First-principles data

Task: estimate the r2SCAN result for Ta₂Rh₃ (#43).
Answer: states at Fermi level with spin-orbit coupling 0.67 per eV per atom and cohesive energy with spin-orbit coupling 6.68 eV/atom

Q: What does r²SCAN+rVV10 give for SrAl₂Se₄ (#66)?
A: The electrons per atom (filled shells, Al 3p) is 1.7, the electrons per atom (filled shells, Se 4p) is 4.8 and the band centre from the valence band top (filled shells, Se 4p) is -1.77 eV.